Simulation summary

At the r2SCAN+rVV10 level, a random alloy of La$_x$Y$_{1-x}$AgSb$_2$ (x = 0.75) in P4/nmm, #129 shows an atomic volume of 25.9 Å³/atom.